Within HSE06 with independent particles, at long wavelengths, Li3LuAt6 (C2, #5) is found to have a long-wave birefringence by independent particles on HSE06's bands of 0.015 and a long-wave refractive index by independent particles on HSE06's bands of 2.11.
K2CoPt2S4 (C2/m) was studied in HSE06 with independent particles, at long wavelengths, where its long-wave birefringence by independent particles on HSE06's bands equals 0.269 and its long-wave refractive index by independent particles on HSE06's bands equals 2.40.